Calculated properties

RuNiAl3 (#107), at 7.5 GPa
functional: rSCAN
calculated band gap: 0.00 eV

Si3CSn2 (#156), +3% biaxial strain in the (0001) plane
functional: DFT (r2SCAN)
calculated band gap: 0.00 eV

AlSb (F-43m), +1% biaxial strain in the (001) plane
functional: GW (G0W0@PBE)
calculated band gap: 1.55 eV
observed: unstrained AlSb (sphalerite, F-43m): band gap 1.58 eV (300 K, indirect)

NaAgClBr (#160), -1.5% biaxial strain in the (0001) plane
functional: HSE06@PBE
calculated band gap: 3.63 eV